reaction of [Fe(H₂O)₆]³⁺ with HS⁻ in water to give [Fe(HS)(H₂O)₅]²⁺ and H₂O, ligand, in any protonation state: sulfide / r2SCAN-D4/SMD//B3LYP-D4 with 12 explicit outer waters (remark: the same calculation in ωB97M-V/SMD missed its lab check; the method's mean absolute error on like measurements is 1.9 log units) / lg K for complex formation at 25 °C 7.2
α-Al₂O₃, Sb_Al center, total spin moment of 1 μB in the -3 charge state and 0 μB in the -4 charge state, with a metastable structure in the -4 charge state / HISS (remark: one charge is never the lowest (negative U); an unsure charge correction; this method missed its lab check) / (3-/4-) level relative to the valence band maximum 8.55 eV / (3-/4-) level's depth below the conduction band minimum 0.89 eV
the reaction HCO* → CH* + O* on Rh(111) precovered with 4.0 CHC per nm², 1.01 nm² cell / r2SCAN+rVV10//rev-vdW-DF2 (remark: the same calculation in rev-vdW-DF2 missed its lab check on clean surfaces' barriers; the surface itself rearranges; counts from the reactant's rearranged layer; the slab's lower magnetic state isn't used) / Ea,rev (from separately adsorbed products) 1.92 eV / change in apparent activation energy relative to the clean surface, both measured from the gas phase 0.49 eV
Cu (No. 225), substitutional Pb on the Cu site at the (111) extrinsic stacking fault / RPBE on r2SCAN geometries (remark: not checked against measurements) / segregation energy at the site closest to the fault plane (negative = bound) -0.063 eV